crystal  space group  method  real dielectric function ε$_1$(633 nm)  imaginary dielectric function ε$_2$(633 nm)
NbRuGe  P-62m  DFT (r2SCAN)  12  33
Ca2Ni4AlSi3  P-4m2  DFT (r2SCAN)  -5.7  11
SrAgCl$_4$  Pmmn  r²SCAN+rVV10  0.99  1.8
Mn$_6$FeIr  P4/mmm  DFT (r2SCAN)  3.0  31